Calculations on the (S_N–Be_Al) defect complex in AlN (charge +1, Cs symmetry) with DFT (r2SCAN) yield a mean separation of the defect's beryllium atom from 2 neighbouring nitrogen atoms of 1.633 angstrom and a net integrated spin magnetization of 1 μB.